First-principles data

When Ca on Hf's site next to a vacancy of O in monoclinic HfO2 (P21/c) (charge 0, on the O site with 3 Hf at 2.04 to 2.14 Å, atom: Ca with 6 O at 2.19 to 2.34 Å, part of the defect) is calculated with r²SCAN, the ground-state Bader charge of Ca is 1.56 e.
We ran r2SCAN on r2SCAN+rVV10 geometries on an unsupported (101) nanosheet comprising 6 cationic layers of t-ZrO2 (P42/nmc) (indexed on a 3.6 × 3.6 × 5.2 Å cell, with 2 H2O taken up on each face, doped with 1 La for Zr and 1 interstitial H per 45 Å² cell, dopants in the outermost cation layer) (remark: not checked against measurements; includes a lasting rearrangement of the host) and found that its solution energy relative to hexagonal La2O3, H2O and monoclinic ZrO2 is -1.514 eV per La.
When a complex of a Fe atom occupying a Ga lattice site and a Cd atom occupying a Ga lattice site (FeGa–CdGa) in wurtzite GaN (charge 0, spin 2, about C1 symmetry, nucleus: Ga with 4 N at 1.93 to 1.98 Å, 3.18 Å from the atom with the most spin) is calculated with PBEsol on HSE06 geometries (remark: the isotropic part lacks core polarization), the isotropic hf interaction constant a of ⁶⁹Ga is 14.6 MHz and the ⁶⁹Ga anisotropic hyperfine parameter b (A∥ = a + 2b) is 1.77 MHz.
When an O vacancy with added NH near the interface of HfO2/SiO2 on Si(001) (model 2) (at a depth of 0.0 Å in Si, measured from interface 1 between its upper (001) face and SiO2) is calculated with HSE (remark: one site in one model; the passivant doesn't stay bonded at the defect), the total spin magnetisation in charge state -1 is 1 Bohr magnetons and the peak single-atom spin from Hirshfeld population analysis, on Si, in the -1 charge state is 0.46 Bohr magnetons.
When the etch step ClF3(g) → ClF2 (near the surface, with no covalent bond to it) + F (on 1 Se), where the ClF2 is held as an anion (ClF3 breaking its Cl-F bond) on monolayer WSe2 (1.51 nm² slab model) is calculated with RPBE//r2SCAN+rVV10 (remark: not checked against measurements), the adsorption energy ΔE_ads of the unreacted species (more negative = more strongly bound) is -0.01 eV and the reaction energy from separated reactants to product is -0.10 eV.
When the reaction Co(iPr-dad)2* → Co(CH3CH(CH3)NCHCNCH(CH3)CH3)(iPr-dad)* + H* on Co/Si-terminated CoSi(100) precovered with 1.9 N(CH3)2 per nm² (1.56 nm² cell, iPr-dad: 1,4-diisopropyl-1,4-diazabutadiene) is calculated with harmonic transition-state theory on optB88-vdW//rev-vdW-DF2 (remark: the same calculation in rev-vdW-DF2 missed its lab check on clean surfaces' barriers; any barrier to entering the layer is left out; may be too fast, as any rise to the separated fragments isn't counted), the log₁₀ of the reaction probability per gas-surface collision at 300 °C, without blocking by the layer is 0.0.
When an O dangling bond (backed by one Si) with added OH near the interface of SiO2 on the polar faces of 4H-SiC (3.3 Å into the amorphous SiO2 from interface 1, the Si face, (0001), of 4H-SiC against SiO2) is calculated with HSE (remark: one site in one model; the site was built around H, so may be tight; a lower structure may be missing; not checked against measurements), the OH-radical binding energy (bound if >0), q = 0 before and after binding is 2.08 eV, the binding energy (positive if bound) relative to a free OH radical (Fermi level at the VBM of 4H-SiC) is 2.08 eV, the binding energy (positive if bound) relative to a free OH radical (Fermi level at mid-gap of 4H-SiC) is 1.60 eV and the binding energy (positive if bound) relative to a free OH radical (Fermi level at the CBM of 4H-SiC) is 0.04 eV.
We ran LAK on r2SCAN geometries on an O atom (bonded to 5 Zn; to 4 Zn without the defect; 3.59 Å from the defect) at an O vacancy holding two H (charge +2; as one H on metal and a hydroxyl; the missing O was bonded to 1 Ga and 3 Zn; nearest metals Ga at 1.7 Å, Zn at 2.1 Å, Zn at 2.3 Å, Zn at 2.9 Å and Ga at 3.4 Å) in amorphous gallium zinc oxide with an atomic Ga:Zn ratio of 1:2 (remark: such values missed their lab check; a learned potential made the glass) and found that its C_Q(¹⁷O) is 2.01 MHz.
We ran LAK on r2SCAN geometries on a Zn atom (bonded to 4 O; 3.62 Å from the defect) at interstitial H (charge -1; as a hydroxyl; nearest metals Zn at 2.6 Å, Zn at 2.7 Å, Zn at 2.9 Å, Ga at 3.0 Å and In at 3.2 Å) in a-InGaZnO (In:Ga:Zn = 1:3:6) (remark: such values missed their lab check; a learned potential made the glass; it may ionize in a larger cell; metals trap two of the electrons, and in HSE06 such forms are almost never as stable as charge +1) and found that its ⁶⁷Zn quadrupole coupling C_Q (eQV_zz/h) is 10.9 MHz.
We ran rev-vdW-DF2 on the band of the twist of CH2 bonded to two C (the lower in wavenumber of 2 such; one mode per cell) at the reacting site after the step Ru(chd)(CO)3 → Ru(chd)(CO)2* + CO (chd = 1,3-cyclohexadiene) on hydroxyl-terminated α-Al2O3(0001) (15.3 μ-OH/nm²) (A_cell = 1.4 nm²) (remark: such values missed their lab check in r2SCAN+rVV10; the product may have lower forms) and found that its harmonic wavenumber is 1168 cm^-1.
When zinc blende GaN doped with 4.17% Fe on the cation sites (fully relaxed, single Ga46Fe2N48 SQS) is calculated with HSE06 on r2SCAN+rVV10 geometries (remark: not checked against measurements), the relative energy (wurtzite phase = 0) is 19.0 meV per formula unit.
When Cu on Zn's site next to interstitial Li in wurtzite ZnO (P63mc) (charge 0) is calculated with r²SCAN (remark: such values missed their lab check), the O 1s binding energy shift relative to defect-free bulk in the initial-state approximation (single atom 1.8 Å from the defect centre) is 0.33 eV, the O 1s binding-energy shift from the defect-free crystal in the initial-state approximation (average of 2 atoms 2.1 Å from the defect center) is -0.56 eV, the O 1s binding energy shift relative to defect-free bulk in the initial-state approximation (single atom 2.6 Å from the defect centre) is 0.07 eV, the O 1s binding energy shift relative to defect-free bulk in the initial-state approximation (single atom 3.0 Å from the defect centre) is 0.15 eV and the O 1s binding-energy shift from the defect-free crystal in the initial-state approximation (average of 2 atoms 3.8 Å from the defect center) is 0.07 eV.
We ran HSE06 (partly with r2SCAN force constants) + T-matrix and Boltzmann transport on a substitutional Ba dopant (BaC) in diamond (C) (defects of charge -2 at 1 × 10²⁰ cm⁻³, no scattering by free electrons or holes) (remark: the same calculation in r2SCAN missed its lab check on dopants that give free carriers; from a small supercell, whose images affect the defect strongly) and found that its κ_ph at room temperature for a 20 nm phonon-boundary scattering length is 59.6 W/m-K, its κ_ph at room temperature for a 100 nm phonon-boundary scattering length is 152 W/m-K and its κ_ph at room temperature for a 1000 nm phonon-boundary scattering length is 270 W/m-K.
We ran r2SCAN ΔSCF on r2SCAN+rVV10 geometries on a surface Al atom (bonded to 9 Al, and to Si of the adsorbate; 0.2 Å above the adsorbate-free surface's top heavy atom) beside intact adsorbed SiHCl3 on bare Al(111) surface (areal coverage of 0.91 per square nanometer) (remark: its lab check passed, but had no case like this; partly dissociated, with a bond stretched by over 18%; at best metastable, as a reacted form is lower) and found that its Al 2p3/2 core-level binding energy (CLBE, Fermi-level reference, aligned to one measured peak) is 72.58 eV, its XPS chemical shift of Al 2p3/2 from the substrate component is -0.07 eV, its Al 2p3/2 core-level shift excluding final-state screening, relative to the same line of the substrate is -0.07 eV and its final-state term of ΔE_B(Al 2p3/2) relative to the substrate peak is 0.00 eV.
When the reaction HCl* → Cl* + H* on Si-terminated NbSi2(10-12) precovered with 9.1 Cl per nm² (1.53 nm² cell) is calculated with harmonic transition-state theory on r2SCAN+rVV10//rev-vdW-DF2 (remark: the same calculation in rev-vdW-DF2 missed its lab check on clean surfaces' barriers; the surface itself rearranges; the layer rearranges into a higher form than its reference, and a lower one may exist; the layer rearranges into a lower form than its reference; the layer has a lower arrangement that the search missed; counts from the reactant's rearranged layer; the search may have missed a lower arrangement of the layer; may include a further rebuilding of the surface), the log10 of the backward rate constant in site⁻¹ s⁻¹ at 300 °C and unit coverages is -6.5.
When one He atom on free-standing monolayer 1H-MoS2 with a vacancy of one Mo and three of its S neighbours (cut from the upper face) (physisorbed on the top face, at its minimum) is calculated with HSE06-D3(BJ) on r2SCAN+rVV10 geometries (remark: the defect has reconstructed, with an atom moved to another site), the calculated gap between the highest occupied and lowest unoccupied states at Γ for a sheet supercell of 77 atoms is 1.44 eV.
When the band of the O-H stretch of hydrogen-bonded OH bonded to Si (the lower in wavenumber of 2 such; one mode per cell) at the reacting site after the step Ru(chd)(CO)3 → Ru(chd)(CO)2* + CO (chd = 1,3-cyclohexadiene) on α-cristobalite SiO2(101) with 4.9 single silanols per nm² (1.6 nm² cell) is calculated with rev-vdW-DF2 (remark: not checked against measurements; the product may have lower forms), the integrated IR absorption intensity per cell, polarised along the surface normal is 160 km/mol.
When a gain peak (mostly the rock of CH3 bonded to N; the 3rd highest in wavenumber of 3 such) in the infrared difference spectrum (after less before, reacting groups only, field normal to the surface, 20 cm-1 line width) of the step Hf(NMe2)4 → Hf(NMe2)3* + NMe2* on pristine Ru(0001) (A_cell = 1.0 nm²) is calculated with r2SCAN+rVV10 (remark: not checked against measurements; the product may have lower forms), the infrared intensity per cell of a single line as high as the gain peak is 1.8 km/mol.
We ran r2SCAN with semicore states on a Zn atom (bonded to 4 O at 1.95 to 2.06 Å) in amorphous Ga-Zn oxide (Ga:Zn = 1:1) (defect-free, quenched sample 3) (remark: such values missed their lab check; a learned potential made the glass) and found that its ⁶⁷Zn quadrupole coupling C_Q (eQV_zz/h) is 21.2 MHz.
We ran binary-encounter-Bethe (BEB) theory on G0W0 levels//ωB97X-D3(BJ) on gaseous SbO2 (name: antimony dioxide) (remark: not checked against measurements) and found that its total cross section for ionization by electron impact at 100 eV is 7.23 Å², its total cross section for ionization by electron impact at 200 eV is 5.91 Å², its total cross section for ionization by electron impact at 500 eV is 3.55 Å² and its total cross section for ionization by electron impact at 1000 eV is 2.17 Å².
We ran r2SCAN with half a core hole on an O atom (neighbours In at 2.12 Å (which has 5 O), In at 2.14 Å (6 O), In at 2.22 Å (5 O), In at 2.28 Å (6 O)) in amorphous In2O3 (pristine, quenched model 7, 1 eV broadening, energies calibrated against the measured ZnO peak) (remark: such values missed their lab check; a learned potential made the glass) and found that its photon energy at which the O K-edge absorption cross section first reaches 0.25 Mb is 531.64 eV, its E_centroid (O K-edge XAS, 528–548 eV) is 538.32 eV, its photon energy of the 1st of 3 absorption maxima at the oxygen K edge is 533.5 eV, its absorption peak position E_peak at the O K edge (peak 2 of 3) is 539.7 eV and its O K-edge photoabsorption peak location (no. 3 of 3) is 546.1 eV.
We ran LDA on wurtzite AlN with Mg on 16.7% of the cation sites and Ti on 16.7% of the cation sites ((0001) film at 0% biaxial strain, one quasi-random Al32Mg8Ti8N48 cell, uniform polarization reversal through the layered hexagonal structure) (remark: the same calculation in r2SCAN+rVV10 missed its lab check; real films switch at far lower fields) and found that its intrinsic coercive field for forward switching, from the steepest slope of the energy path is 21.8 MV/cm and its theoretical intrinsic coercivity from the steepest slope of the polarization-reversal path, backward is 21.3 MV/cm.
We ran r2SCAN on r2SCAN+rVV10 geometries on a Si atom (bonded to 2 H and 2 I, and to N of the surface) of intact adsorbed SiH2I2 on bare cubic TaN(100), distorted (coverage 0.65 per nm²) (remark: the thin slab distorts; the surface is metastable, as it has a lower form; at best metastable, as a reacted form is lower) and found that its Bader charge on Si in the ground state is 2.51 e, its final-state Bader charge of Si, including the core-hole charge is 1.62 e and its Bader electrons gained by the adsorbate upon core-hole creation (overestimates the charge transfer) is 0.93.
We ran PBE0-D3(BJ)//ωB97X-D3(BJ) on the gas-phase ligand-exchange reaction SiH3F + BH3 → SiH4 + BH2F (remark: not checked against measurements) and found that its 298 K activation enthalpy for the singlet channel measured from the separated-reactant asymptote is 31.7 kJ/mol.